Within HSE06 on r2SCAN geometries, an In atom (bonded to 5 O and 1 H; to 6 O without the defect; 2.19 Å from the defect) at an O vacancy holding two H (charge 0; as two H on metals; the missing O was bonded to 1 In and 2 Ga; nearest metals Ga at 1.6 Å, In at 2.2 Å, Ga at 2.5 Å, Zn at 2.9 Å and Ga at 3.6 Å) in amorphous InGaZnO4 of low density (5.53 g/cm³) (remark: such values missed their lab check, which had only other elements; a learned potential made the glass) is found to have a C_Q(¹¹⁵In) of 305 MHz.